Computed values

MACE-MPA-0 (machine-learned potential) predicts that Ni2GaBi in Pmn21 (+1.6% biaxial strain in the (001) plane) has a volume of 16.4 Å³ per atom.